formula	system	theory	remark	average net IAO charge on all outer waters combined [e]
[Mo(OH)2(H2O)4]⁺(aq)	octahedral, quartet	ωB97M-V/SMD//B3LYP-D4 with 12 explicit outer waters	-	0.23
[WO2(OH)(H2O)3]⁺(aq)	octahedral, singlet	ωB97M-V/SMD//B3LYP-D4 with 12 explicit outer waters	-	0.54
aqueous [SeO(OH)2]	trigonal pyramidal, singlet	ωB97M-V/SMD//B3LYP-D4 with 12 explicit outer waters	-	0.07
aqueous-phase [Sn(OH)3]−	trigonal pyramidal, singlet	ωB97M-V/SMD//B3LYP-D4 with 12 explicit outer waters	-	-0.45
hydrated C5H8NO2⁻ ion in solution	singlet; ligand, in any protonation state: L-prolinate	ωB97M-V/SMD//B3LYP-D4 with 12 explicit outer waters	-	-0.46
aqueous species C6H5NO2	singlet, protonated at ring N; ligand, in any protonation state: picolinate	ωB97M-V/SMD//B3LYP-D4 with 12 explicit outer waters	-	-0.13
aqueous-phase [SeO2(OH)]−	trigonal pyramidal, singlet	ωB97M-V/SMD//B3LYP-D4 with 12 explicit outer waters	-	-0.37
aqueous C3H4NS⁺	singlet; ligand, in any protonation state: thiazole	ωB97M-V/SMD//B3LYP-D4 with 12 explicit outer waters	-	0.12
aqueous C6H4O7⁴⁻	singlet; ligand, in any protonation state: citrate	ωB97M-V/SMD//B3LYP-D4 with 12 explicit outer waters	-	-1.14
Sn(OH)2(H2O)4²⁺ (aq)	octahedral, singlet	ωB97M-V/SMD//B3LYP-D4 with 12 explicit outer waters	-	0.67
aqueous CH4N2O	singlet; ligand, in any protonation state: urea	ωB97M-V/SMD//B3LYP-D4 with 12 explicit outer waters	-	-0.12
water-solvated [As(OH)3] complex	trigonal pyramidal, singlet	ωB97M-V/SMD//B3LYP-D4 with 12 explicit outer waters	a structure keeps a stray imaginary mode	-0.01